DFT results

We ran r²SCAN+U on BaCo4Sb2O12 (space group I4/m) and found that its mean Bader charge (Ba) is 1.69 e, its mean Bader charge (Co) is 1.54 e, its mean Bader charge (Sb) is 3.04 e and its mean Bader charge (O) is -1.16 e. We ran r²SCAN+rVV10 on C11H14CuN4O7 (space group P-1) and found that its mean Bader charge (Cu) is 1.16 e, its mean Bader charge (C) is 0.66 e, its mean Bader charge (O) is -1.25 e, its mean Bader charge (N) is -1.32 e and its mean Bader charge (H) is 0.40 e. We ran r²SCAN on Ti2FeRh9 (space group P4/mmm) and found that its mean Bader charge (Ti) is 1.57 e, its mean Bader charge (Fe) is 0.76 e and its mean Bader charge (Rh) is -0.43 e. When CaSiO3 (space group P21/m) is calculated with r²SCAN, the mean Bader charge (Ca) is 1.64 e, the mean Bader charge (Si) is 3.31 e and the mean Bader charge (O) is -1.65 e. We ran r²SCAN on HfTe3O8 (space group Ia-3) and found that its mean Bader charge (Hf) is 2.79 e, its mean Bader charge (Te) is 2.44 e and its mean Bader charge (O) is -1.26 e. We ran r²SCAN+U on Cu3Ni2RhO6 (space group C2/m) and found that its mean Bader charge (Cu) is 0.65 e, its mean Bader charge (Ni) is 1.38 e, its mean Bader charge (Rh) is 1.61 e and its mean Bader charge (O) is -1.05 e. We ran r²SCAN on LaPtZn (space group P-62m) and found that its mean Bader charge (La) is 1.50 e, its mean Bader charge (Pt) is -1.54 e and its mean Bader charge (Zn) is 0.04 e. We ran r²SCAN on YMg6Zr (space group P-6m2) and found that its mean Bader charge (Y) is 0.91 e, its mean Bader charge (Mg) is 0.54 e and its mean Bader charge (Zr) is -4.08 e. We ran r²SCAN on Cd(BF4)F (space group C2/c) and found that its mean Bader charge (Cd) is 1.57 e, its mean Bader charge (B) is 2.52 e and its mean Bader charge (F) is -0.82 e. When Ti2Ni3Pd3 (space group Pmmm) is calculated with r²SCAN, the mean Bader charge (Ti) is 1.53 e, the mean Bader charge (Ni) is -0.31 e and the mean Bader charge (Pd) is -0.70 e. When InMoO4 (space group P21/c) is calculated with r²SCAN+U, the mean Bader charge (In) is 2.03 e, the mean Bader charge (Mo) is 2.69 e and the mean Bader charge (O) is -1.18 e. We ran r²SCAN on Ca8Mg2Rh (space group C2/m) and found that its mean Bader charge (Ca) is 1.10 e, its mean Bader charge (Mg) is -2.58 e and its mean Bader charge (Rh) is -3.63 e. We ran r²SCAN on elpasolite Cs2KGaF6 and found that its mean Bader charge (Cs) is 0.92 e, its mean Bader charge (K) is 0.89 e, its mean Bader charge (Ga) is 2.18 e and its mean Bader charge (F) is -0.82 e. We ran r²SCAN on TlSr2ScO5 (space group Ima2) and found that its mean Bader charge (Tl) is 1.41 e, its mean Bader charge (Sr) is 1.60 e, its mean Bader charge (Sc) is 2.06 e and its mean Bader charge (O) is -1.33 e. When Rh2IrZn (space group Cm) is calculated with r²SCAN, the mean Bader charge (Rh) is -0.11 e, the mean Bader charge (Ir) is -0.31 e and the mean Bader charge (Zn) is 0.53 e. When LaCo6Ga6 (space group Immm) is calculated with r²SCAN, the mean Bader charge (La) is 1.39 e, the mean Bader charge (Co) is -0.16 e and the mean Bader charge (Ga) is -0.07 e. When alpha-PbTeO3 is calculated with r²SCAN, the mean Bader charge (Pb) is 1.44 e, the mean Bader charge (Te) is 2.29 e and the mean Bader charge (O) is -1.24 e. When Co2As (space group P-62m) is calculated with r²SCAN, the mean Bader charge (Co) is 0.21 e and the mean Bader charge (As) is -0.41 e. When Ta8Mn (space group I4/mmm) is calculated with r²SCAN, the mean Bader charge (Ta) is 0.05 e and the mean Bader charge (Mn) is -0.37 e. We ran r²SCAN on La3Mg2Ni4 (space group C2/m) and found that its mean Bader charge (La) is 1.15 e, its mean Bader charge (Mg) is 1.31 e and its mean Bader charge (Ni) is -1.52 e. When Y10In3Bi3 (space group P-62m) is calculated with r²SCAN, the mean Bader charge (Y) is 1.31 e, the mean Bader charge (In) is -2.35 e and the mean Bader charge (Bi) is -2.00 e. We ran r²SCAN+rVV10 on CsZnPuSe3 (space group Cmcm) and found that its mean Bader charge (Cs) is 0.81 e, its mean Bader charge (Zn) is 0.73 e, its mean Bader charge (Pu) is 1.72 e and its mean Bader charge (Se) is -1.09 e. We ran r²SCAN on GdNi3Al9 (space group R32) and found that its mean Bader charge (Gd) is 1.30 e, its mean Bader charge (Ni) is -3.73 e and its mean Bader charge (Al) is 1.16 e. When rhodonite (CaMn4Si5O15) is calculated with r²SCAN+U, the mean Bader charge (Ca) is 1.64 e, the mean Bader charge (Mn) is 1.57 e, the mean Bader charge (Si) is 3.32 e and the mean Bader charge (O) is -1.64 e.